## N at the Σ5 (210)[001] symmetric tilt grain boundary in bcc W, 1.11 solute atoms per nm²
r²SCAN results
remark: this method missed its lab check
segregation energy from its most stable site in bulk W (negative if bound) (most stable site): -2.95 eV